| Crystal | Space group | Case | Method | Result |
|---|---|---|---|---|
| B2CNi2Y | I4/mmm | - | HSE06 hybrid DFT | net magnetization 0.00 μB/atom |
| half-Heusler NiSbY | - | r2SCAN-optimized structure | DD-RSH-CAM | calculated lowest direct bandgap 1.30 eV |